Computed values

At the r2SCAN+rVV10 level, monoclinic Na2KN9 (space group C2/m) (remark: doubtful: it includes the strain energy of another functional's geometry) shows an energy relative to the composition-weighted average of NaN3 and KN3 in their C2/m forms of 5.376 meV/atom.